Compound; Space group; System; Method; Remark; Result
antipolar o-ZrO2 (Pbca) with Ce substituted at 3.12% of the cation sites; -; σ = 0, single SQS configuration, Zr31CeO64; PBEsol; -; "pseudocubic lattice parameter, shortest axis 5.037 Å; intermediate edge length of the pseudocubic cell 5.084 Å; longest pseudocubic axis 5.256 Å"
gas-phase reaction MoOF4 + Si(NH2)(OSiH3)3 → Mo(OSi(OSiH3)3)(NH2)F4; -; "second reactant: a molecular model of an amino group on oxide; surface modeled: silicon oxynitride"; r2SCAN-D4//ωB97X-D3(BJ); not checked against measurements; enthalpy of reaction at 298 K -32.0 kJ mol⁻¹
anatase (O2Ti); -; Al_Ti, lowest formation energy configuration for each q; r2SCAN; not checked against measurements; "V_rel (q = -1, EF = VBM) -4.2 Å³; Ω_rel for q = -1 with EF at the conduction-band minimum -3.6 Å³; rate of change of the formation energy with equibiaxial tensile strain in (001), charge -1, Fermi level at the top of the valence band -12 meV/%; first derivative of the defect formation energy with respect to tensile strain, [100] uniaxial stress, q = -1, Fermi level pinned at the top of the valence band -5 meV/%"
gaseous BeI; -; name: beryllium monoiodide; binary-encounter-Bethe (BEB) theory on Hartree-Fock orbitals with an ωB97M-V threshold; not checked against measurements; "total electron-impact ionization cross section at 10 eV 0.310 Å²; total electron-impact ionization cross section at 12 eV 1.20 Å²; total electron-impact ionization cross section at 15 eV 2.84 Å²; total electron-impact ionization cross section at 20 eV 4.88 Å²; total electron-impact ionization cross section at 30 eV 6.88 Å²; total electron-impact ionization cross section at 50 eV 7.77 Å²"
one Sn atom on suspended graphene with a tetravacancy of one C and its three nearest neighbours, mono-H-terminated at all 6 rim atoms; -; -; r2SCAN+rVV10; not checked against measurements; ΔE‡ for passage through the sheet, relative to the landing site 1.52 eV
bare Ta(110); -; "reaction Ru(dmbd)(CO)3 → Ru(dmbd)(CO)2* + CO* (dissociative adsorption; dmbd = 2,3-dimethylbutadiene), 1.23 nm² cell"; rev-vdW-DF2//r2SCAN+rVV10; r2SCAN+rVV10 missed its lab check on barriers; "ΔE‡ (from the adsorbed state) 0.35 eV; apparent activation energy (TS relative to the separated reactants) -6.49 eV; ΔE‡_rev 0.71 eV"
the reaction RuCl(CO)* → Ru(CO)* + Cl* on Ru(0001); -; -; optB88-vdW//rev-vdW-DF2; this method puts whole depositions too far uphill; reaction energy at infinite separation of the adsorbed species 0.18 eV
the reaction SiHF2* → SiHF* + F* on Si-terminated NbSi2(10-12); -; -; rev-vdW-DF2; "not checked against measurements; the surface itself rearranges"; reaction energy at infinite separation of the adsorbed species -0.07 eV
otherwise H-covered Si(110); -; band of the Si-H stretch of SiH3 bonded to Si (2 modes per cell) at the reacting site after the step Si2H6(g) → Si2H5* + H* (at two bonded surface atoms (bare Si and bare Si)), 1.3 nm² cell; r2SCAN+rVV10; the product may have lower forms; "average length of the stretching bonds 1.486 Å; Cartesian interatomic force constant along the bond 16.6 eV/Å²"
Pt; Fm-3m; free-standing 0.42 nm thick (110) film, 3 atomic layers; PBEsol; -; "relaxed d_1,2 (top layer = 1) 1.288 Å; relaxed d_2,3 (top layer = 1) 1.288 Å"
atomic O on the Ni/Si-terminated NiSi(111) surface; -; axes b < a < c, the most weakly bound atom of an adsorbed layer of 10.4 O atoms/nm² (8 per cell), with the others left on the surface, most stable site; rev-vdW-DF2; the layer reconstructs the surface, and other reconstructions may be lower; "frozen-host frequency of the lowest-lying of the three vibrational modes of the oxygen atom 329 cm-1; intermediate frequency among the three frozen-host vibrational modes of the oxygen atom 544 cm-1; highest of the three O normal-mode frequencies in a rigid host 598 cm-1"
diamond-cubic Ge; Fd-3m; interstitial Ar, with the pure elements as reservoirs; HSE06; "an unsure finite-size correction; a lower state may be missing; not checked against measurements"; "midgap formation energy 5.26 eV; equilibrium charge state for a mid-gap Fermi level 0.00 e; formation energy E_f of the defect with charge 0 for a Fermi level at the top of the valence band 5.26 eV"
Be-doped zinc-blende ZnO (8.33% of cations replaced); -; σ = 0, single SQS configuration, Zn44Be4O48; LDA; not checked against measurements; energy relative to the wurtzite phase 11.3 meV per formula unit
amorphous InGaZnO4; -; O atom (of those within 4 Å) whose 1s level changes most at interstitial H (charge -1); r2SCAN ΔSCF; "not checked against measurements; a learned potential made the glass; without the cell's charged background, about 0.2 eV higher per unit of positive charge; some sites aren't minima in HSE06; some sites include a lasting rearrangement of the glass; most sites probably have a lower form"; "mean O 1s core-level binding-energy shift over 63 sites (relative to the O mean in the defect-free film) -0.31 eV; minimum ΔEB(O 1s) over 63 sites, referenced to the mean for O in the defect-free film -1.22 eV; XPS binding-energy shift of O 1s from the oxygen average in the defect-free film (highest value among 63 sites) 0.81 eV; mean O 1s binding-energy shift of the 3 sites coordinated by 2 Ga and 1 Zn, referenced to the mean for O in the defect-free film -0.31 eV; mean O 1s binding-energy shift of the 4 sites coordinated by 1 Ga and 2 Zn, referenced to the mean for O in the defect-free film -0.43 eV; mean O 1s binding-energy shift of the 8 sites coordinated by 2 In and 1 Ga, referenced to the mean for O in the defect-free film -0.61 eV"
the first intermediate in the aqueous oxidation of the Si-Ge bond of SiH(GeH3)(OH)-GeH3 (a cluster model of SiGe) by peracetic acid; -; "3 further explicit waters, etchant at 1 mol/L, multistep oxidation; at this point: adduct"; B3LYP-D4/C-PCM; -; r(Si–Ge_leaving) 2.425 Å
gaseous FeCp(OH); -; name: (cyclopentadienyl)(hydroxo)iron; B2GP-PLYP-D3(BJ)//ωB97X-D3(BJ); not checked against measurements; VIE 8.31 eV